PET-OMat-S (machine-learned potential) run on RuIr4Co3 (P4/mmm) finished: single-crystal elastic constant C44 = 204.0 GPa, Poisson's ratio from the Hill-averaged bulk and shear moduli = 0.229, isotropic aggregate V_P = 5.323 km/s, isotropic aggregate V_S = 3.157 km/s, Debye temperature from elastic wave velocities = 442.2 K
PET-MAD-S 1.6 (machine-learned potential) run on Ba4In3GaBi4 (P3m1) finished: single-crystal elastic constant C44 = 22.80 GPa, highest phonon frequency at q = 0 for the cell used in the calculation = 136.5 1/cm, mixing energy relative to BaGaBi and BaInBi in the P3m1 structure = 2.330 meV per atom, Poisson's ratio from the Hill-averaged bulk and shear moduli = 0.305, isotropic aggregate V_P = 2.770 km/s, isotropic aggregate V_S = 1.468 km/s
MACE-MPA-0 (machine-learned potential) run on CoPd2 (I4/mmm) finished: single-crystal elastic constant C44 = 106.2 GPa, Poisson's ratio from the Hill-averaged bulk and shear moduli = 0.309, isotropic aggregate V_P = 5.125 km/s, isotropic aggregate V_S = 2.692 km/s, Debye temperature from elastic wave velocities = 371.2 K
PET-OMat-S (machine-learned potential) run on Sc4ZrAg5 (P4/mmm) finished: single-crystal elastic constant C44 = 43.08 GPa, Poisson's ratio from the Hill-averaged bulk and shear moduli = 0.367, isotropic aggregate V_P = 4.152 km/s, isotropic aggregate V_S = 1.904 km/s, Debye temperature from elastic wave velocities = 234.1 K
PET-OMat-S (machine-learned potential) run on Hf4Ti3C2N5 (R3m) finished: single-crystal elastic constant C44 = 168.6 GPa, Poisson's ratio from the Hill-averaged bulk and shear moduli = 0.231
PET-OMAD-S (machine-learned potential) run on Sc4PtCu2Ga (R-3m) finished: single-crystal elastic constant C44 = 40.55 GPa, Poisson's ratio from the Hill-averaged bulk and shear moduli = 0.305, isotropic aggregate V_P = 4.828 km/s, isotropic aggregate V_S = 2.557 km/s, Debye temperature from elastic wave velocities = 330.0 K
PET-OMat-S (machine-learned potential) run on BaWFeP2 (I-4m2) finished: single-crystal elastic constant C44 = 38.45 GPa, Poisson's ratio from the Hill-averaged bulk and shear moduli = 0.329, isotropic aggregate V_P = 4.051 km/s, isotropic aggregate V_S = 2.046 km/s, Debye temperature from elastic wave velocities = 251.4 K
PET-MAD-S 1.6 (machine-learned potential) run on Cs2InBr5 (P4/mmm) finished: single-crystal elastic constant C44 = 4.06 GPa, Poisson's ratio from the Hill-averaged bulk and shear moduli = 0.299, isotropic aggregate V_P = 2.190 km/s, isotropic aggregate V_S = 1.172 km/s, Debye temperature from elastic wave velocities = 113.0 K